DFT results

| formula | space group | system | theory | remark | result |
|---|---|---|---|---|---|
| C | Fd-3m | Si on C's site next to a vacancy of C, net spin 1 μB at charge -1 and 0 μB at charge -2 | HISS | - | ΔQ (-1/-2) 0.68 amu^½ Å; max. atomic displacement, -1/-2 0.10 Å |
| Ge on Si's site near the interface of HfO2/SiO2 on Si(001) | - | 1.2 Å into the amorphous SiO2 from interface 2, the first interface of SiO2 with HfO2, at a site bonded to 4 O | HSE06 | one site in one model; one charge is only metastable; includes a wider rearrangement of the stack; this method missed its lab check; includes rebonding | ΔQ (0/-1) 14.5 amu^½ Å |
| interstitial H near the interface of nitrided SiO2 on Si0.75Ge0.25(110) strained to Si | - | 0.5 Å from interface 1 in a-SiO$_{2}$, bonded to 1 N for q = +1 and to 1 Si for q = -1 | HSE06 | one site in one model; one charge is only metastable; this method missed its lab check; includes rebonding | ΔQ (+1/-1) 5.5 amu^½ Å |
| InGaZnO4 | P2/m | Li on Zn's site next to Li on Zn's site, with its cations ordered, net spin 0 μB at charge 0 and 1 μB at charge -1, in a metastable form at charge -1 | DD-r2SCAN | - | ΔQ (0/-1) 7.11 amu^½ Å; max. atomic displacement, 0/-1 1.19 Å |
| low quartz (silica) | - | $\mathrm{K_{i}}$-$\mathrm{C_{O}}$ complex, total magnetic moment 1 μB for q = 0 and 0 μB for q = -1 | HISS | - | ΔQ (0/-1) 1.62 amu^½ Å; max. atomic displacement, 0/-1 0.09 Å |
| O vacancy in the near-interface region of amorphous SiO$_{2}$ on a single MoS$_{2}$ layer | - | d = 6.1 Å from interface 1 into a-SiO$_{2}$, local coordination 2 × Si | HSE06+D3(BJ) | one site in one model; a metastable level; this method missed its lab check | ΔQ (+2/+1) 5.7 amu^½ Å |
| 4H-SiC | P63mc | C on Si's site next to Cl on C's site, on the hexagonal site of C and the quasi-cubic site of Si, net spin 1 μB at charge 0 and 0 μB at charge -1 | DD-r2SCAN | the same atoms are lower as another defect; depends on the cell's size | ΔQ (0/-1) 1.05 amu^½ Å; max. atomic displacement, 0/-1 0.14 Å |
| cubic yttrium oxide | - | point defect $\mathrm{Ti_{Y}}$, Y site type: 6 × O at mean 2.28 Å, spin polarization 1 μB at q = 0 and 2 μB at q = -1 | HSE06 | - | ΔQ (0/-1) 1.69 amu^½ Å; max. atomic displacement, 0/-1 0.16 Å |